DFT results

At the HSE06 on r2SCAN geometries level, an O atom (bonded to 2 Ga and 1 Zn at 1.83 to 2.01 Å) in reduced-density amorphous InGaZnO₄ (ρ = 5.24 g cm⁻³) (pristine, quenched model 7) (remark: such values missed their lab check; a learned potential made the glass) shows a ¹⁷O quadrupole coupling constant (C_Q) of 5.26 MHz. According to HSE06 on r2SCAN+rVV10 geometries, Ba-doped monoclinic ZrO₂ (P21/c) with Ba on 3.12% of cation sites and charge-compensating vacancies on 1.56% of O sites (Zr₃₁BaO₆₃ SQS supercell, one configuration, matched to the polar phase's (001) plane at -3% biaxial strain, own lowest-energy orientation) (remark: not checked against measurements) has an energy of the highest filled state with respect to the polar Pca2_1 film's, with the anions as the alignment reference of -0.11 eV and a conduction band edge relative to that of the polar Pca21 film, with levels aligned at the anions of -0.15 eV. At the r2SCAN level, an O atom (bonded to 3 In and 1 Zn; 2.44 Å from the defect) at an O vacancy holding two H (charge 0; as two H on metals; the missing O was bonded to 1 In and 3 Zn; nearest metals Zn at 1.9 Å, Zn at 1.9 Å, In at 2.1 Å, Zn at 2.2 Å and In at 3.6 Å) in amorphous phase of In-Ga-Zn-O with 5:1:6 cation stoichiometry (remark: not checked against measurements; a learned potential made the glass; with the core hole its sign may differ) shows an initial-state oxygen 1s core-electron binding energy minus its mean value in the film without defects of 0.10 eV and a ΔEB(O 1s, initial state) with respect to the same site in the defect-free cell of -0.31 eV. According to rev-vdW-DF2, SiH₂N(C(CH₃)(NCH(CH₃)₂))(CH(CH₃)₂)* on Co/Si-terminated CoSi₂(110) has a N-Si bond length of the adsorbed species of 1.89 angstrom and a largest Si-H bond length inside the adsorbate of 1.50 angstrom. According to rev-vdW-DF2, the band of the O-H stretch of hydrogen-bonded OH bonded to two Ga (the highest in wavenumber of 4 such; 2 modes per cell) on hydroxylated β-Ga₂O₃(010) surface with 5.8 terminal and 5.8 bridging OH groups per nm² (slab model with a cell area of 1.4 nm²) (remark: not checked against measurements) has a surface-normal component of the infrared intensity per cell of 64 km/mol. At the r2SCAN with semicore states level, an O atom (bonded to 1 Ga and 2 Zn at 1.81 to 2.01 Å) in amorphous Ga-Zn oxide (Ga:Zn = 2:1) (defect-free, quenched sample 2) (remark: such values missed their lab check; a learned potential made the glass) shows a ¹⁷O quadrupole coupling constant (C_Q) of 3.33 MHz. At the rev-vdW-DF2 level, splitting of chemisorbed SiH₂N(CH₃)₂ into adsorbed SiHN(CH₃)₂ and a hydrogen adatom on Si-terminated MoSi₂(112) with the tetragonal structure (remark: not checked against measurements; the surface itself rearranges) shows a reaction energy relative to isolated adsorbed species, without coadsorbate interactions of -0.10 eV. At the r2SCAN+rVV10 level, InMe3 adsorbed on Si(100)-(2×1), with one F on each dimer atom (molecular adsorbate, areal density 0.85 nm⁻²) (remark: at best metastable, as a reacted form is lower in r2SCAN+rVV10) shows a total Bader charge summed over the adsorbate atoms, net of nuclear charge of 0.08 e and an adsorption-induced vacuum level shift of -0.34 eV. At the RPBE on rescaled r2SCAN geometries level, a free-standing (111) slab, 0.62 nm thick, of cubic nickel disilicide (Fm3̄m) (6 atomic layers, Si termination top and bottom, bulk-truncated d12(Si–Ni) = 0.78 Å, ordered F adatoms (8 nm⁻²) on the top face only, 300 K, I ∥ [101̄]) (remark: not checked against measurements; for the clean film: a slightly lower magnetic state may exist) shows a fraction of the adsorbate-free film's ballistic conductance along the same lattice direction of 0.991. At the harmonic transition-state theory on r2SCAN+rVV10//rev-vdW-DF2 level, the reaction Al(CH3)3* → Al(CH3)2* + CH3* on Al/Sc-terminated Al3Sc(111) precovered with 8.6 Cl per nm² (1.16 nm² cell) (remark: the same calculation in rev-vdW-DF2 missed its lab check on clean surfaces' barriers; may be too fast, as any rise to the separated fragments isn't counted) shows a log₁₀ of the forward rate constant kf (s⁻¹) at 200 °C of -1.2, a log₁₀ of the forward rate constant kf (s⁻¹) at 300 °C of 0.8, a log₁₀ of the forward rate constant kf (s⁻¹) at 400 °C of 2.3 and a decadic logarithm of the reactive sticking coefficient at 300 °C in the absence of blocking by the layer of -11.5. At the PBE0-D3(BJ) level, the gas-phase reaction Rh(allyl)(C2H4)2 → Rh(allyl)(C2H4) + C2H4 shows a r_min(Rh–C), leaving ligand, reactant of 2.144 angstrom, a d_max(Rh-C) to the leaving ligand in the reactant of 2.167 angstrom, a cumulative Wiberg-Mayer bond order of the leaving ligand to the remaining fragment of 0.86, a total Bader charge of the departing ligand in the reactant complex of -0.13 e and a vertical bond dissociation energy, electronic energy only of 195 kJ/mol. According to RPBE//r2SCAN+rVV10, a rearranged form of fluorinated wurtzite ZnO(10-10), with F, after adsorbing 3.0 HF per nm² (1.34 nm² cell) (remark: a rebuilt layer, which a real surface needn't reach) has a vacuum level offset between the modified and unmodified surfaces (modified minus unmodified), referenced to the bulk-like region of the slab of -0.46 eV. According to r2SCAN+rVV10, P42/nmc-phase ZrO₂ whose cation sites are 6.25% Ga and whose O sites are 1.56% vacant, the vacancies compensating the dopant (Zr₃₀Ga₂O₆₃ SQS supercell, one configuration, matched to the polar phase's (111) plane at -3% biaxial strain, own lowest-energy orientation) (remark: the tetragonal cell is distorted, and is tetragonal only on average) has an ECN of Ga of 4.1, a mean bond length at Ga sites of 1.882 angstrom, an ECN of Zr of 6.5, a mean bond length at Zr sites of 2.137 angstrom, an ECN of O of 3.2 and a mean bond length at O sites of 2.121 angstrom. According to r2SCAN+rVV10, polar orthorhombic (Pca21) ZrO2 with Ce on 12.5% of the cation sites ((001) film at +2% biaxial strain, one quasi-random Zr28Ce4O64 cell) has a mean Born dynamical charge of Ce of 5.54 e, a mean Born dynamical charge of Zr of 5.43 e and a mean Born dynamical charge of O of -2.72 e. At the optB88-vdW//r2SCAN+rVV10 level, HfCl4 adsorbed on a full inhibitor layer of dichlorodimethylsilane (bound by SiMe2Cl2 + H* → SiC2H6Cl* + HCl; 2.8 per nm²), less one molecule per cell, on a-SiO₂ with a surface OH coverage of 4.1 per nm² (1.45 nm² periodic slab model) (remark: not checked against measurements; one patch of a glass that a learned potential made; the slab has a lower form) shows an adsorption energy of the intact molecule, negative when bound of -0.96 eV. At the transition-state theory on r2SCAN+rVV10 level, the reaction Ru(tmm)(CO)3 → C7H5O3Ru* + H* (by C-H scission; Ru(tmm)(CO)3 = tricarbonyl(trimethylenemethane)ruthenium) at a full inhibitor layer of hexanethiol (bound by HexSH → C6H13S* + ½ H2; 5.7 per nm²) on bare Ru(0001) (1.57 nm² cell, gas at 10 Pa) (remark: not checked against measurements; from a constrained structure, not a true saddle; the final products' energy is unknown; the inhibitors move aside, over an unknown barrier; with estimated vibrations) shows a log10 of net reaction events per site per second at 150 °C, disregarding competing reactions of -40.6, a log10 of net reaction events per site per second at 250 °C, disregarding competing reactions of -33.1 and a log10 of net reaction events per site per second at 350 °C, disregarding competing reactions of -28.0. According to PBEsol, Ta (Im-3m) (in compression along [100], other stresses relaxed) has a compressive Cauchy stress at a compressive strain of 12% of 18.1 GPa, a compressive Cauchy stress at a compressive strain of 14% of 24.4 GPa, a compressive Cauchy stress at a compressive strain of 16% of 30.7 GPa, a compressive Cauchy stress at a compressive strain of 16.8% of 32.2 GPa, a compressive Cauchy stress at a compressive strain of 17.5% of 32.5 GPa and a compressive Cauchy stress at a compressive strain of 18% of 31.9 GPa. At the harmonic transition-state theory on RPBE//rev-vdW-DF2 level, the dissociation of adsorbed HCOOH into adsorbed HCOO and H on O-precovered Mo(110) (6.2 O atoms per nm²) (periodic surface cell of 1.12 square nanometres) (remark: the barrier may be too high, as the path starts above the reactants' lowest state) shows a log10 kb (s⁻¹ per site, unit coverages) at 300 °C of 1.7. According to ωB97M-V/SMD//B3LYP-D4, the first transition state in the aqueous cleavage of the Si-O bond of Si(OH)3-OB(OH)3⁻ (a cluster model of borosilicate glass) by HF2⁻ (3 further explicit waters, etchant at 1 mol/L, associative path; at this point: Si-F forms) (remark: continuum solvation is poor at so high a charge) has a Si(central)–O(leaving) Wiberg index of 0.72, an IAO charge on the central Si atom of 1.89 e, a net atomic charge of the leaving O from IAO population analysis of -0.91 e and a bond order (Wiberg) of the nascent Si–F bond of 0.23. At the HSE06 on r2SCAN geometries level, the intrinsic SF on (111) in cubic cadmium(II) telluride (F4̄3m) (electron concentration 2×10²⁰ cm⁻³) (remark: not checked against measurements) shows a planar fault energy of 10.4 mJ/m². At the ωB97X-D3(BJ) level, gaseous Cu(acac)(CO)⁺ (doublet, cation of: (acetylacetonato)(carbonyl)copper) shows a zero point energy (ZPE) of 3.233 eV. According to ωB97M-V//ωB97X-D3(BJ), the reaction AlBr₃(thf)(g) + e⁻ → AlBr₃⁻(g) + THF(g) (thf: tetrahydrofuran) (remark: not checked against measurements) has an Eth (thermochemical, 0 K) of 0.14 eV. At the r2SCAN ΔSCF on r2SCAN+rVV10 geometries level, a surface Rh atom (bonded to H and 9 Rh; level with the adsorbate-free surface's top heavy atom; one of 2 alike) beside reacted AlHMe2 (split into C2H6Al (on Rh) and H (on Rh)) on Rh(111) (clean surface) (surface coverage 1.01 nm⁻²) (remark: its lab check passed, but had no case like this; other products may be lower) shows a Rh 3d5/2 binding energy (referenced to the Fermi level, calibrated to one measured line) of 306.81 eV, a Rh 3d5/2 chemical shift referenced to the substrate's own Rh 3d5/2 line of -0.41 eV, an initial-state contribution to the Rh 3d5/2 core-level shift relative to the substrate peak of -0.46 eV and a final-state term of ΔEB(Rh 3d5/2) relative to the substrate peak of 0.05 eV. At the ωB97M-V//ωB97X-D3(BJ) level, the oxidative addition reaction MoCl₄ + CH₃OH → MoH(CH₃O)Cl₄ in the gas phase shows a κ_Eckart (singlet path, highest TS, 100 °C) of 2.3, a κ_Eckart (singlet path, highest TS, 200 °C) of 1.7, a κ_Eckart (singlet path, highest TS, 300 °C) of 1.4 and a κ_Eckart (singlet path, highest TS, 400 °C) of 1.3.